Simulation summary

compound, symmetry, system, theory, remark, result
SnBiSbTe4, R3m, -, hybrid DFT (HSE06), -, theoretical min. direct gap 0.495 eV
Sn2GeSiO8, Cmm2, "neutral V_O (site 3 of 4), 24-atom simulation cell, with respect to the elemental phases", DFT (PBE), -, formation energy E_f 3.78 eV
tetragonal rutile VO2, -, -, DFT (PBE), -, electronic density of states near the Fermi level (within about 0.4 eV) 0.494 states/eV per atom; spin polarisation near the Fermi level 88.41 %; maximum spin magnetic moment on a single atom 1.181 μ_B
WMo3S8, Pm, -, DFT (LDA), doubtful: it includes the strain energy of another functional's geometry, ΔEf -1.09 eV per atom
pyrite-type RuO2, -, "Cl_O, 1/16 substitution", SevenNet-0 (machine-learned potential), -, substitutional energy 2.55 eV
Na3CoO3, I-43m, "Zn substituting for Co, 1 in 4", DFT (PBE), -, lattice parameter along the a axis 9.639 Å; average of the 3 shortest interatomic distances from the doping site 1.921 Å; change in average atomic volume 0.980 %
Th2S3-type Ti2O3, Pnma, "(001) surface, 8.2 Å film", SevenNet-l3i5 (machine-learned potential), -, γ_surf 1.45 J m-2
ZrSnTe4, P2/m, "free-standing 2D crystal, layer number N = 1", rev-vdW-DF2, -, E_vac − EF 5.42 eV